Computed values

beta-gallium(III) oxide [C2/m], interstitial chromium; DFT-HSE06 (remark: a lower state may be missing; less sure for a partly filled d or f shell; a charge may not be stable; the host's gap may be too narrow; this method missed its lab check); trap level Et − Ev (2+/+) 3.82 eV; trap depth Ec − Et (2+/+) 0.41 eV; trap level Et − Ev (+/0) 3.98 eV; trap depth Ec − Et (+/0) 0.25 eV
trigonal lithium niobate, interstitial arsenic; DD-RSH-CAM (remark: a lower state may be missing; the guest may have taken a host atom's site; this method missed its lab check); trap level Et − Ev (3+/2+) 4.99 eV; trap depth Ec − Et (3+/2+) 1.31 eV; trap level Et − Ev (2+/-) 5.06 eV; trap depth Ec − Et (2+/-) 1.24 eV
diamond-cubic germanium, germanium vacancy, net spin 2 μB at charge -2 and 1 μB at charge -3; DFT-r2SCAN (remark: the spin is unsure; one charge would lose its carrier to a band; depends on the cell's size; this method missed its lab check); trap level Et − Ev (2-/3-) 0.48 eV; trap depth Ec − Et (2-/3-) -0.03 eV
an adatom of O on free-standing monolayer GeSe (puckered); r²SCAN+rVV10 (remark: the carrier is lower when delocalised; the same atoms are lower as another defect; an unsure charge correction; such values missed their lab check); trap level Et − Ev (2+/0) -0.50 eV; trap depth Ec − Et (2+/0) 2.11 eV; absolute (+2/0) transition level (vacuum level = 0) -5.49 eV
YAG (YAG) [Ia-3d], boron substitutional on aluminum, on the 24d site with 4 O neighbours at a mean 1.77 Å; DFT-HSE06 (remark: a charge may not be stable; the host's gap may be too narrow); trap level Et − Ev (+/0) 1.01 eV; trap depth Ec − Et (+/0) 5.29 eV
GeSi3 [P-4m2], magnesium substitutional on germanium, an ordered alloy; r²SCAN with HSE06 band edges (remark: a charge may not be stable; this method missed its lab check); trap level Et − Ev (-/2-) 0.76 eV; trap depth Ec − Et (-/2-) 0.17 eV
3C-silicon carbide [F-43m], manganese substitutional on silicon; DFT-HSE06 (remark: less sure for a partly filled d or f shell; a charge may not be stable; this method missed its lab check); trap level Et − Ev (-/2-) 2.14 eV; trap depth Ec − Et (-/2-) 0.09 eV
2H-molybdenum diselenide, interstitial fluorine; r²SCAN+rVV10 with HSE06 band edges + a hydrogenic model with r²SCAN's band mass (remark: a lower state may be missing); trap level Et − Ev (0/-) 0.08 eV; trap depth Ec − Et (0/-) 1.31 eV